Calculations on a shorted FeCAP made of (001)-oriented Pca21 Hf₀.₅Zr₀.₅O₂ and (100)-oriented, oxygen-terminated IrO₂ electrodes (10 cation planes thick, ordered alloy, rutile IrO2 strained to fit the film, abrupt single-domain model, polarization counted from cubic fluorite, at the interface that the polarization points away from) with r2SCAN+rVV10 (remark: not checked against measurements; the film became distorted at an interface; the film reconstructed here) yield an areal density of contacts from the film's Hf to the electrode's O of 6.3 per nm², a shortest length of contacts from the film's Hf to the electrode's O of 2.15 Å, a mean length of contacts from the film's Hf to the electrode's O of 2.40 Å, an areal density of contacts from the film's Zr to the electrode's Ir of 7.6 per nm², a shortest length of contacts from the film's Zr to the electrode's Ir of 2.89 Å and a mean length of contacts from the film's Zr to the electrode's Ir of 3.38 Å.
Calculations on O at an interstitial site (Oᵢ) in NbSi₂ (P6₂22) (lowest-energy site, O coordinated by 2 Si) with r²SCAN (remark: rough, from a coarse k-mesh) yield a relaxation volume of 7.8 Å³.
Calculations on an extra O atom in amorphous TiSi (in one cell, at the most stable site, with nearby atoms Ti 1.99, Ti 2.01, Ti 2.01, Ti 2.03 Å away) with r²SCAN (remark: a most stable site has a host atom moved to another place, and a lower one may have been missed; a learned potential made the glass) yield a vibrational frequency of O in the fixed host (lowest of three modes) of 265 cm⁻¹, a vibrational frequency of O in the fixed host (middle of three modes) of 475 cm⁻¹ and a vibrational frequency of O in the fixed host (highest of three modes) of 510 cm⁻¹.
Calculations on Mn on Hf's site in HfSiO4 (I41/amd) (charge +1, spin 2, about Cs symmetry) with r2SCAN on HSE06 geometries (remark: the ground state is unsure) yield a net spin on all the Hf atoms of -0.01 electrons, a net spin on all the Mn atoms of 2.95 electrons, a net spin on all the O atoms of 1.06 electrons and a net spin on all the Si atoms of 0.00 electrons.
With RPBE on r2SCAN geometries, we obtain for Zr migration by the interstitial mechanism in WN (Pm-3m) (remark: not checked against measurements; a lower path may be missing) a migration barrier (in all three dimensions) of 6.14 eV and a solution energy at the highest saddle (against bulk Zr) of 5.16 eV.
With RPBE ΔSCF on r2SCAN+rVV10 geometries, we obtain for a C atom (bonded to H and 2 C) of intact adsorbed HfCp(NMe2)3 on clean Ir(111) (adsorbed at a surface density of 0.98 × 10¹⁴ per cm²) (remark: its lab check passed, but had no case like this; partly dissociated, with a bond stretched by over 18%) a core-level C 1s binding energy (from the Fermi level, calibrated to one measured line) of 283.76 eV.
Calculations on the gas-phase dissociation MgCp(OSiMe3) → Mg(OSiMe3) + Cp with B2GP-PLYP-D3(BJ)//ωB97X-D3(BJ) (remark: not checked against measurements) yield a bond dissociation energy at 0 K of 3.56 eV.
With ωB97M-V//r2SCAN+rVV10, we obtain for the reaction O-H* + InMe3 → O-InMe2* + CH4 (first ligand exchange) on OH- and H-covered AlN(101̄0), each outermost Al bearing one OH and each outermost N one H (slab model with a 0.93 nm² lateral cell) (remark: not checked against measurements) an adsorption energy before reaction (negative if bound) of -0.98 eV, a reaction energy (from the separated reactants to the separated products) of -1.78 eV, a reaction energy (from the separated reactants to the adsorbed products, before desorption) of -1.94 eV and a desorption energy of the gaseous product of 0.15 eV.
Calculations on the Si-Sr pair (Si_{La}–Sr_{La}) in hexagonal La₂O₃ (charge +1, spin 1/2, about C1 symmetry, nucleus: Si with 4 O at 1.65 to 1.67 Å, part of the defect, 3.4 Å from the atom with the most spin) with r2SCAN on HSE06 geometries (remark: a lower, rearranged state exists) yield a net spin on the atom (in its Voronoi cell) of 0.000 electrons.
With HISS + transition-state theory with r2SCAN prefactors, we obtain for O_i in a-In-Ga-Zn-O (In:Ga:Zn = 2:3:1) (per-site values, averaged) (remark: a learned potential made the glass; not checked against measurements; it may sooner change its charge at some sites; a lower hop is often missed) a log10 of the lowest-barrier hop's rate per second (charge -2, the spare oxide ion moves on, at 100 °C) of 0.6, a log10 of the lowest-barrier hop's rate per second (charge -2, the spare oxide ion moves on, at 250 °C) of 4.1 and a log10 of the lowest-barrier hop's rate per second (charge -2, the spare oxide ion moves on, at 400 °C) of 6.1.
Calculations on the Pt(001)/P4mm-BaTiO₃(001)/Pt(001) junction in short circuit (17-cation-layer film ending in BaO, fcc Pt coherently strained to the film, sharp interfaces, monodomain, Ca substituted for every outermost cation at the top interface, polarization directed away from the top interface, plane 1 at the interface the polarization points away from) with r2SCAN+rVV10 (remark: not checked against measurements) yield an out-of-plane polar cation-anion offset in cation plane 7 of 0.14 Å, an out-of-plane polar cation-anion offset in cation plane 8 of 0.15 Å, an out-of-plane polar cation-anion offset in cation plane 9 of 0.14 Å, an out-of-plane polar cation-anion offset in cation plane 10 of 0.15 Å, an out-of-plane polar cation-anion offset in cation plane 11 of 0.14 Å and an out-of-plane polar cation-anion offset in cation plane 12 of 0.15 Å.
Calculations on W substituting for Ti at the coincidence interface of C54 TiSi2(001) with Ta-terminated WC-type TaN(0001) (one solute atom per 1.38 nm², matched at 7:19 surface cells, rotated by 4.2°, TaN strained by -1.2% and -1.8%, with a the shortest axis and c the longest) with r²SCAN (remark: not checked against measurements; an idealized interface, with no sites tried inside the TaN; the host has moments that may be an artifact; the conductor would break within itself first) yield a free-surface segregation energy from a substitutional site in bulk TiSi2 (negative if bound) (solute on the TiSi2 fracture surface) of 0.13 eV.